First-principles data

crystal & symmetry & case & method & remark & result \\
\hline
CdZnSSe & R3m & - & PET-MAD-S 1.6 (machine-learned potential) & - & formation energy from the elements -0.86 eV per atom \\
Pt$_{2}$Si (diplatinum silicide) & #157 & gold-on-platinum substitution (11-fold site), 1-in-18 replacement & PBEsol & - & cell length a 6.469 Å; unit-cell parameter c 3.580 Å; average distance from the dopant site to its 11 nearest neighbors 2.813 Å; relative change in volume per atom 0.590 % \\
PbSiGe$_{2}$ & #160 & (11$\bar{2}$0) surface plane, 10.4 Å thick layer & PET-OMAD-S (machine-learned potential) & - & E$_{surf}$ 0.69 J/m² \\
HfC (hafnium carbide) & #186 & (10$\bar{1}$0) surface plane, 9.8 Å thick layer & PBEsol & - & valence band maximum below the vacuum level 3.45 eV \\
AlP (aluminum phosphide) & #44 & germanium-on-phosphorus substitution, (110)-oriented, in-plane biaxial strain of +0.8%, 1 of 16 sites doped & WC & doubtful: it includes the strain energy of another functional's geometry & energy of substitution 2.37 eV \\
HfSSe & #164 & isolated sheet, 4 layers thick & LDA & - & electron affinity χ 5.43 eV \\
Na$_{5}$Cl$_{3}$Br$_{2}$ & #12 & - & PBEsol & - & wavenumber of the lowest-lying optical phonon at the Brillouin zone centre (negative if imaginary) 69.78 1/cm; orientationally averaged electronic relative permittivity ε$_{r}$,∞ 2.720 \\
GaAlP$_{2}$ & #156 & neutral gallium vacancy defect, 36-atom simulation cell & r2SCAN+D3(BJ) & doubtful: the moment doesn't fit the electron count, so bands are partly filled on this k-mesh & net μ$_{spin}$ per cell 1.5 Bohr magnetons; largest single-site spin moment (m$_{max}$) 0.243 Bohr magnetons \\